DFT results

SevenNet-0 (machine-learned potential) predicts that Ta3AsP2 (#44) has a bulk modulus B of 178 GPa.
SevenNet-l3i5 (machine-learned potential) gives NaLiAl2S4 (#156) (superlattice period 1 + 1) a bulk modulus B of 35 GPa.
Stillinger-Weber (force field) gives ZnCdHg2S2Te2 (#156) (superlattice period 1 + 1) a bulk modulus B of 55 GPa.
PET-MAD-S 1.6+D3(BJ) (machine-learned potential) gives SiGeTeS3 (#1) (superlattice period 1 + 1) a bulk modulus B of 27 GPa.